GeIr$_{2}$La in I4$_{1}$/amd, no. 141 / MS1 (remark: doubtful: it includes the strain energy of another functional's geometry) / formation enthalpy: -0.79 eV/atom
Te$_{8}$TiZr$_{3}$ in R-3m, no. 166 / TM (remark: doubtful: it includes the strain energy of another functional's geometry) / formation enthalpy: -0.87 eV/atom
BaBF5 in Pmn21 / PBEsol+D3 (remark: doubtful: it includes the strain energy of another functional's geometry) / formation enthalpy: -3.54 eV/atom
HfSe$_{5}$ in Cmcm, no. 63 / SCAN (remark: doubtful: it includes the strain energy of another functional's geometry) / formation enthalpy: -0.73 eV/atom
IrNi$_{4}$Sc$_{5}$ in P4/mmm, no. 123 / r2SCAN / formation enthalpy: -0.62 eV/atom
SrMg2O3 in Immm / r2SCAN+D3(BJ)-ATM / formation enthalpy: -2.96 eV/atom
AuBa$_{2}$Cu in Amm2, no. 38 / PET-OMat-S (machine-learned potential) / formation enthalpy: -0.38 eV/atom
C$_{3}$Ti$_{2}$V$_{2}$ in C2/m, no. 12 / SG4 (remark: doubtful: it includes the strain energy of another functional's geometry) / formation enthalpy: -0.77 eV/atom
AgHg$_{3}$Nb$_{6}$ in Amm2, no. 38 / optB88-vdW (remark: doubtful: it includes the strain energy of another functional's geometry) / formation enthalpy: 0.14 eV/atom
Ru6Co8CuAg in P1 / HSE06 (remark: doubtful: it includes the strain energy of another functional's geometry) / formation enthalpy: 0.18 eV/atom
IrNiCu2 in P4mm / r2SCAN / formation enthalpy: 0.08 eV/atom
Hf$_{3}$S$_{4}$Se$_{2}$ in P31m, no. 157 / rVV10 / formation enthalpy: -1.56 eV/atom